| Crystal | Space group | System | Functional | Average nearest-neighbour interatomic distance [Å] | z_max − z_min of the slab's atomic positions [Å] | Minimum distance between any two atoms [Å] |
|---|---|---|---|---|---|---|
| LiVO2(11-20) surface | R-3m, #166 | slab thickness = 6.9 Å | GGA-PBEsol | 1.911 | 5.616 | 1.859 |